Calculated properties

Calculations on Nb6CoRh (Pm-3) with hybrid DFT (HSE06) yield a bulk modulus of 220 GPa.
Calculations on Sr3CaAu2P2 (Cm, #8) with PET-OMat-S (machine-learned potential) yield a bulk modulus of 31 GPa.
With DFT (PBEsol), we obtain for Ta2TiSiC4 (P3m1, #156) a bulk modulus of 201 GPa.
With DFT (PBEsol), we obtain for Mn4GaAl5 (C2/m, #12) a bulk modulus of 117 GPa.